{"compound": "Zr6CuIn2", "space_group": "P-62m", "method": "DFT-r2SCAN", "density of states at the Fermi energy [per eV per atom]": 1.04}
{"compound": "Ba3YTe4", "space_group": "Cmmm, #65", "method": "r²SCAN+rVV10", "density of states at the Fermi energy [per eV per atom]": 0.31}
{"compound": "Rb3Ce3PuS8", "space_group": "R-3m, #166", "method": "r²SCAN+rVV10", "density of states at the Fermi energy [per eV per atom]": 1.02}
{"compound": "SrWO2N", "space_group": "P1, #1", "method": "DFT-r2SCAN", "density of states at the Fermi energy [per eV per atom]": 0.15}
{"compound": "Y2Ir2In3", "space_group": "C2/m", "method": "DFT-r2SCAN", "density of states at the Fermi energy [per eV per atom]": 0.46}
{"compound": "CuCo3Pd2Se8", "space_group": "R3m, #160", "method": "DFT-r2SCAN", "density of states at the Fermi energy [per eV per atom]": 0.49}
{"compound": "Zr3Cu2AuAl3", "space_group": "P-62m, #189", "method": "DFT-r2SCAN", "density of states at the Fermi energy [per eV per atom]": 0.30}
{"compound": "Nb2V4Ga3C3", "space_group": "C2/c", "method": "DFT-r2SCAN", "density of states at the Fermi energy [per eV per atom]": 0.55}